Simulation summary

1. Co in Fm-3m: DFT-PBEsol unit-cell parameter a 3.479 Å, theoretical density 9.294 g/cm3, ⟨d<sub>NN</sub>⟩ 2.460 Å, min. internuclear distance 2.460 Å [experiment: a = 3.55 Å (fcc (β), 293 K), density = 8.8 g/cm³ (fcc, 298 K)]
2. SnGe<sub>10</sub>Si in No. 6, neutral Ge-site vacancy (site 7 of 10), 24-atom supercell, referenced to the pure elements: DFT (LDA) energy of formation 1.89 eV
3. Fe-Co compound FeCo<sub>7</sub> in No. 123: DFT-PBEsol density of states within about 0.4 eV of the Fermi energy 1.142 states/eV per atom, spin polarization P close to the Fermi level -52.19 %, highest spin moment of any atom 2.534 μ_B
4. CuBS2 in I-42d, I substituting for S, 1 in 16: MS2 total spin moment per cell 1 μ_B, highest spin moment of any atom 0.179 μ_B
5. HfSiO<sub>4</sub> in No. 141, neutral Hf-site vacancy, 36-atom supercell, referenced to the pure elements: PET-OMat-S (machine-learned potential) energy of formation 17.91 eV
6. sodium lanthanum titanium oxide (NaLaTi<sub>2</sub>O<sub>6</sub>) in No. 121: PBEsol+U computed largest eigenvalue gap in the neighborhood of the Fermi level 2.327 eV, computed ε(lowest unoccupied) − ε(highest occupied) 2.327 eV
7. Ni-Cu-Al compound NiCuAl<sub>2</sub> in No. 123, (110) face, film thickness 4.1 Å: DFT-r2SCAN vacuum work function 4.74 eV
8. TiGe<sub>2</sub>O<sub>6</sub> in No. 5, (001) face, film thickness 17.6 Å: optB88-vdW (remark: doubtful: it includes the strain energy of another functional's geometry) surface formation energy 0.59 J/m²